{"formula": "TlCdF2Cl", "sg": "P4mm", "case": "Br substituting for Cl, 16.7% Br", "xc": "HSE06", "calculated widest band gap in the vicinity of the Fermi level [eV]": 3.464, "calculated electronic gap between occupied and empty levels [eV]": 3.464}
{"formula": "Mg4Te3SO16", "sg": "P-43m", "xc": "r²SCAN", "remark": "doubtful", "hole conductivity effective mass (directional harmonic mean) [m_e]": 4.445}
{"formula": "HgInPSe", "sg": "R3m", "xc": "PET-OMat-S (machine-learned potential)", "B_0 [GPa]": 48}
{"formula": "Mg4Pd3Au", "sg": "R-3m", "case": "neutral Pd on the Au site, 32-atom cell", "xc": "r²SCAN", "average nearest-neighbor outward relaxation at the defect site [angstrom]": -0.031, "maximum host-atom displacement [angstrom]": 0.032}
{"formula": "Ti2CuAl3", "sg": "P63/mmc", "case": "neutral Al vacancy, 36-atom cell", "xc": "r²SCAN", "average nearest-neighbor outward relaxation at the defect site [angstrom]": -0.025, "maximum host-atom displacement [angstrom]": 0.175}
{"formula": "ordered Mg0.75Zn0.25Cu2", "sg": "Cm", "case": "Pt-on-Cu substitution (site 3 of 4), 1 in 24", "xc": "PET-OMat-S (machine-learned potential)", "substitutional energy [eV]": -1.06}
{"formula": "CsBe2I5", "sg": "C2", "case": "neutral Be monovacancy, 32-atom cell, from the pure elements", "xc": "PBEsol", "defect formation energy [eV]": 2.65}
{"formula": "MgZn3S2TeSe", "sg": "Pm", "xc": "PBEsol", "formation energy per atom [eV atom⁻¹]": -0.76}
{"formula": "FeCoGa", "sg": "I4mm", "case": "neutral Ga on the Co site, 27-atom cell", "xc": "HSE06", "density of states within about 0.4 eV of the Fermi energy [states/eV per atom]": 0.297, "spin polarization near E_F [%]": -31.65, "net spin magnetic moment per cell [Bohr magnetons]": 37.9, "largest on-site spin moment [Bohr magnetons]": 3.005}
{"formula": "Pd8GaGe2", "sg": "Immm", "case": "(001) surface, 5.8 Å film", "xc": "PBEsol", "surface energy [J/m2]": 1.58}
{"formula": "Ba2SrMg", "sg": "P4mm", "case": "(110)-oriented surface, 12.0 Å film", "xc": "r²SCAN", "remark": "doubtful", "density of states within about 0.2 eV of the Fermi energy [states/eV per atom]": 1.390}
{"formula": "TiTa2", "sg": "I4/mmm", "case": "(110)-oriented surface, 9.3 Å film", "xc": "vdW-DF-C09", "calculated electronic band gap [eV]": 0.00}
{"formula": "BaAu2InBi", "sg": "I-4m2", "case": "(100)-oriented surface, 7.0 Å film", "xc": "HISS+SOC", "calculated electronic band gap [eV]": 0.00}
{"formula": "La2Rh3ZnGe4", "sg": "P-4m2", "xc": "r²SCAN", "density of states within about 0.4 eV of the Fermi energy [states/eV per atom]": 0.585}
{"formula": "CaLa3Pt8", "sg": "Cm", "xc": "HSE06", "density of states within about 0.4 eV of the Fermi energy [states/eV per atom]": 0.426}
{"formula": "RuPtAl4", "sg": "R-3m", "case": "(11-20) surface, 4.1 Å film", "xc": "r²SCAN", "workfunction [eV]": 4.40}